First-principles data

Calculations on BaCuBr₃ (P2₁/c) with r2SCAN with spin–orbit coupling yield a valence spin splitting of 0.00 meV, a valence spin splitting coefficient α of 0.00 eV Å, a conduction spin splitting of 0.00 meV and a conduction spin splitting coefficient α of 0.00 eV Å. Calculations on Al₂TeSe₄ (I4/m) with r2SCAN with spin–orbit coupling yield a valence spin splitting of 0.00 meV, a valence spin splitting coefficient α of 0.00 eV Å, a conduction spin splitting of 0.00 meV and a conduction spin splitting coefficient α of 0.00 eV Å. Calculations on CsRbK₂Sb₂O₅ (Cm) with r2SCAN with spin–orbit coupling yield a valence spin splitting of 0.00 meV and a conduction spin splitting of 52 meV. Calculations on Na₄SnTe₄ (P2₁2₁2₁) with r2SCAN with spin–orbit coupling yield a valence spin splitting of 24 meV, a valence spin splitting coefficient α of 0.19 eV Å, a conduction spin splitting of 11 meV and a conduction spin splitting coefficient α of 0.18 eV Å. Calculations on KNaScF₅ (C2/c) with r2SCAN with spin–orbit coupling yield a valence spin splitting of 0.00 meV, a valence spin splitting coefficient α of 0.00 eV Å, a conduction spin splitting of 0.00 meV and a conduction spin splitting coefficient α of 0.00 eV Å. With r2SCAN with spin–orbit coupling, we obtain for C₁₁H₁₀N₂O₆ (P1̄) a valence spin splitting of 0.00 meV, a valence spin splitting coefficient α of 0.00 eV Å, a conduction spin splitting of 0.00 meV and a conduction spin splitting coefficient α of 0.00 eV Å. With r2SCAN with spin–orbit coupling, we obtain for C₂₄H₃₀Cd₂N₂O₁₀ (P1̄) a valence spin splitting of 0.00 meV, a valence spin splitting coefficient α of 0.00 eV Å, a conduction spin splitting of 0.00 meV and a conduction spin splitting coefficient α of 0.00 eV Å. With r2SCAN with spin–orbit coupling, we obtain for BaAuSbTe₃ (P2₁/m) a valence spin splitting of 0.00 meV, a valence spin splitting coefficient α of 0.00 eV Å, a conduction spin splitting of 0.00 meV and a conduction spin splitting coefficient α of 0.00 eV Å. Calculations on ZnInCl₃ (Cc) with r2SCAN with spin–orbit coupling yield a valence spin splitting of 0.00 meV, a conduction spin splitting of 130 meV and a conduction spin splitting coefficient α of 0.90 eV Å. Calculations on Ir₃Si₅ (P2₁/c) with r2SCAN with spin–orbit coupling yield a valence spin splitting of 0.00 meV, a valence spin splitting coefficient α of 0.00 eV Å, a conduction spin splitting of 0.00 meV and a conduction spin splitting coefficient α of 0.00 eV Å. With r2SCAN with spin–orbit coupling, we obtain for C₁₆H₁₅NO₃S₂ (P1̄) a valence spin splitting of 0.00 meV, a valence spin splitting coefficient α of 0.00 eV Å, a conduction spin splitting of 0.00 meV and a conduction spin splitting coefficient α of 0.00 eV Å. With r2SCAN with spin–orbit coupling, we obtain for sodium yttrium bromide (Na₃YBr₆) (P2₁/c) a valence spin splitting of 0.00 meV, a valence spin splitting coefficient α of 0.00 eV Å, a conduction spin splitting of 0.00 meV and a conduction spin splitting coefficient α of 0.00 eV Å.